At the PBEsol+D3(BJ) level, In2Ga3Al3N8 (Pm) (-3% biaxial strain in the (001) plane) shows a theoretical bandgap energy of 0.9 eV.
According to r²SCAN+rVV10, Mo2S3Se (Pmn21) (remark: doubtful: it includes the strain energy of another functional's geometry) has an E − E(Pmm2 ordering) of -0.854 meV per atom.
At the PBEsol level, MoFeNi2 (Pmmm) shows a mass density of 9.541 g/cc, a nearest-neighbor distance averaged over all atoms of 2.465 angstrom, an a-axis lattice constant of 2.542 angstrom, a b lattice parameter of 3.675 angstrom, a unit-cell parameter c of 5.016 angstrom and an avg. NN distance at the Ni site (12 neighbors) of 2.550 angstrom.
At the PBEsol level, BaZnC2O6 (R-3m) shows a Debye temperature from elastic constants of 363.8 K.